When MoTe2 (P63/mmc) is measured, the ionisation energy is 4.9 eV ((0001) face, photoemission). With rev-vdW-DF2, we obtain for an atomically thin sheet of 2H-MoTe2 in P63/mmc (3-layer-thick film) an E_vac − E_VBM of 5.01 eV. Calculations on an atomically thin sheet of SSeW in P3m1 (2-layer-thick film) with PBE+SOC yield an E_vac − E_VBM of 4.53 eV. With PBE, we obtain for monoclinic HfO2 (0 1 0) in P21/c (t_film = 5.2 Å) (remark: doubtful: the cell's symmetry or starting geometry may have kept it from a lower structure) an E_vac − E_VBM of 3.90 eV. With revTPSS, we obtain for an atomically thin sheet of MoS2Se2Te2W2 an E_vac − E_VBM of 5.10 eV. With LDA, we obtain for InO3Sc (11-20) in R-3 (t_film = 10.7 Å) an E_vac − E_VBM of 6.89 eV. Calculations on a sheet of Cr2I3Br3 with HSE06 (remark: doubtful) yield an E_vac − E_VBM of 7.02 eV. With WC, we obtain for zinc blende CSn (1 1 0) (H-terminated 9.0 Å slab) an E_vac − E_VBM of 4.48 eV. With r2SCAN, we obtain for the (1 0 1) surface of argutite (GeO2) (t_film = 4.8 Å) an E_vac − E_VBM of 8.55 eV.